First-principles data

Crystal, System, Functional, Remark, log10 of the first-order rate constant for desorption of the gaseous product in s⁻¹ at 250 °C
"NH2/NH3-terminated AlN(0001), with NH2 on 3/4 and NH3 on 1/4 of the topmost Al atoms", "reaction N-H* + HfI4 → N-HfI3* + HI, cell footprint 1.00 nm², gas pressure set to 10 Pa", transition-state theory on HSE06-D3(BJ)//r²SCAN+rVV10, not checked against measurements; the adsorbed by-product has given its proton to another atom; the polar slab has an unscreened field, 11.9